crystal	system	method	remark	thermochemical reaction threshold ΔE(0 K) [eV]
gas-phase dissociative ionization e⁻ + HfBr(NMe2)2 → HfBr(NMe2)⁺ + NMe2 + 2 e⁻	-	PBE0-D3(BJ)//ωB97X-D3(BJ)	not checked against measurements	10.30
the gas-phase dissociative electron attachment e⁻ + Nb(O)H3 → Nb(O)H2⁻ + H	-	B2GP-PLYP-D3(BJ)//ωB97X-D3(BJ)	not checked against measurements	1.50
the gas-phase dissociative ionization e⁻ + AsCl2(SMe) → AsCl(SMe)⁺ + Cl + 2 e⁻	-	B2GP-PLYP-D3(BJ)//ωB97X-D3(BJ)	not checked against measurements	10.69
the gas-phase dissociative ionization e⁻ + CH2NHMe → NHMe⁺ (rearranged) + CH2 + 2 e⁻	parent molecule: methylaminomethyl radical	r2SCAN-D4//ωB97X-D3(BJ)	not checked against measurements	10.18
the gas-phase dissociative electron attachment e⁻ + ReOF5 → ReF5 + O⁻	-	r2SCAN-D4//ωB97X-D3(BJ)	not checked against measurements	4.10
gas-phase dissociative electron attachment e⁻ + AlH(vinyl) → Al(vinyl)⁻ + H	-	CCSD(T)//ωB97X-D3(BJ)	not checked against measurements	1.79
the gas-phase dissociative ionization e⁻ + SnF(NH2)2 → SnF(NH2) + NH2⁺ + 2 e⁻	-	r2SCAN-D4//ωB97X-D3(BJ)	not checked against measurements	12.27
electron-impact ion-pair formation from gas-phase Mo(CO)3(PF3) producing Mo(CO)2(PF3)⁻ and CO⁺	-	ωB97M-V//ωB97X-D3(BJ)	not checked against measurements	14.40
gas-phase dissociative ionization e⁻ + MnCp2 → MnCp + Cp⁺ + 2 e⁻	-	B2GP-PLYP-D3(BJ)//ωB97X-D3(BJ)	not checked against measurements; a ground state's spin is unsure	10.97
gas-phase dissociative ionization e⁻ + GaMe2(NC4H8) → GaMe(NC4H8) + CH3⁺ + 2 e⁻	ligand: pyrrolidino	r2SCAN-D4//ωB97X-D3(BJ)	not checked against measurements	13.18
the gas-phase dissociative ionization e⁻ + HfCp(OH) → Hf(OH) + Cp⁺ + 2 e⁻	-	CCSD(T)//ωB97X-D3(BJ)	not checked against measurements	12.66
gas-phase ion-pair formation e⁻ + MoO2EtCl → Mo(O)EtCl⁺ + O⁻ + e⁻	-	ωB97M-V//ωB97X-D3(BJ)	not checked against measurements; unsure, as CCSD(T) disagrees	12.31
gas-phase dissociative electron attachment e⁻ + ZrMe(OMe) → Zr(OMe)⁻ + CH3	-	B2GP-PLYP-D3(BJ)//ωB97X-D3(BJ)	not checked against measurements; a ground state's spin is unsure; spin-contaminated	2.54
the gas-phase dissociative electron attachment e⁻ + CH2FCH2F → CH2FCH2 + F⁻	parent molecule: 1,2-difluoroethane	PBE0-D3(BJ)//ωB97X-D3(BJ)	not checked against measurements	1.43
the gas-phase dissociative ionization e⁻ + GaMe2(OMe) → GaMe2⁺ + OCH3 + 2 e⁻	-	CCSD(T)//ωB97X-D3(BJ)	not checked against measurements	10.17
gas-phase ion-pair dissociation e⁻ + WCl$_2$Br → WCl$_2$⁺ + Br⁻ + e⁻	-	B2GP-PLYP-D3(BJ)//ωB97X-D3(BJ)	not checked against measurements	8.60